Computed values

1. thallium magnesium vanadium oxide TlMgVO4 (space group R3, no. 146): r²SCAN volume 18 Å³ per atom
2. calcium yttrium cobalt nitride CaY3Co2N6 (space group Cm, no. 8): r²SCAN volume 13 Å³ per atom